DFT results

Compound	Space group	Functional	Result
Li2CdSiGe2	R3m	PBE	density of states within about 0.2 eV of the Fermi level 0.239 states/eV per atom
rutile chromium(IV) oxide	P4_2/mnm, #136	PBE	density of states within about 0.2 eV of the Fermi level 0.218 states/eV per atom; spin polarisation near the Fermi level 100 %; largest spin moment on one atom 2.051 μB